Computed values

Within r²SCAN on HSE06 geometries, a C–Ti defect pair (CO–TiHf) in monoclinic hafnium(IV) oxide in P2_1/c, monoclinic (charge +1, spin 1/2, on the O site with 3 Hf at a mean 2.08 Å, about C1 symmetry, nucleus: O with 1 C at 1.39 Å, 1 Ti at 2.06 Å and 2 Hf at 2.34 to 2.56 Å, 1.39 Å from the atom with the most spin) (remark: this charge is never the stable one; in a test radical the isotropic part was over 25% off the all-electron value) is found to have an a_iso(¹⁷O) of -24.6 MHz and an anisotropic ¹⁷O hyperfine coupling constant b (A∥ = a + 2b) of -16.9 MHz.